DFT results

Crystal	Symmetry	Case	Theory	Remark	Result	observed
Tl$_3$AsSe$_3$(11-20)	R3m, No. 160	9.8 Å thick film	WC	-	CBM depth below vacuum 3.50 eV	-
LaSbTe	P4/nmm, No. 129	neutral vacancy on the Sb sublattice, 24-atom host supercell	DFT (r2SCAN)	doubtful	density of states N(E) averaged over approximately E$_F$ ± 0.4 eV 0.249 states/eV per atom	-
NaLiTaNbO6	R3	-	DFT (PBEsol)	-	bulk modulus B 84 GPa	-
zinc-blende GaAs	F-43m	(110) surface, 8.0 Å film	PBEsol+D3(BJ)	-	CBM depth below vacuum 3.90 eV	electron affinity = 4.07 eV (single crystal, (110) face, photoelectric threshold minus gap)
Y$_4$AgHg$_2$In(11-20)	R-3m, No. 166	12.9 Å thick film	DFT (PBEsol)	-	surface energy 1.03 J/m2	-
CdZn$_2$S$_2$Se(1 0 0)	I-4m2, No. 119	4.0 Å thick film	DFT (LDA)	doubtful: it includes the strain energy of another functional's geometry	surface energy 0.47 J/m2	-
Ga$_4$Al$_3$InO$_{12}$	R3, No. 146	-	DFT (PBE)	doubtful	hole eff. mass (directional harmonic avg.) 3.123 m_0	-
InP	-	(110) film, about 8 Å thick, with Y for the outermost In	AM05	-	valence band maximum below the vacuum level 4.26 eV	-
Sb$_4$S$_3$Te$_3$	-	Bi-on-Te substitution (site 1 of 3) in a sheet, 1 out of 6	RPBE	doubtful	work function Φ 5.48 eV	-
HfTiO$_4$(0 0 1)	P2$_1$/c, No. 14	10.4 Å thick film	MACE-MPA-0+D3(BJ) (machine-learned potential)	-	surface energy 1.34 J/m2	-
hexagonal antiperovskite Ba$_3$NSb(11-20)	-	11.4 Å thick film	DFT (PBE)	-	valence band maximum below the vacuum level 2.26 eV	-
WMoSi4	Cmmm	(100) surface, 6.8 Å film	DFT (PBE)	-	surface energy 2.21 J/m2	-